DFT results

SnCsF5 (space group P4/mmm, tetragonal) | G0W0@r2SCAN (with r2SCAN's spin-orbit coupling added) | calculated least direct gap by G0W0 with spin-orbit coupling 9.70 eV | calculated excess of the least direct gap over the band gap by G0W0 with spin-orbit coupling 0.00 eV
ZnLuCsO3 (space group Cmcm, orthorhombic) | G0W0@r2SCAN (with r2SCAN's spin-orbit coupling added) | calculated least direct gap by G0W0 with spin-orbit coupling 4.91 eV | calculated excess of the least direct gap over the band gap by G0W0 with spin-orbit coupling 0.01 eV
NaAgF4 (space group C2/m) | G0W0@r2SCAN (with r2SCAN's spin-orbit coupling added) | calculated least direct gap by G0W0 with spin-orbit coupling 5.20 eV | calculated excess of the least direct gap over the band gap by G0W0 with spin-orbit coupling 0.12 eV
defect chalcopyrite cadmium indium selenide | G0W0@r2SCAN (with r2SCAN's spin-orbit coupling added) | calculated least direct gap by G0W0 with spin-orbit coupling 2.00 eV | calculated excess of the least direct gap over the band gap by G0W0 with spin-orbit coupling 0.00 eV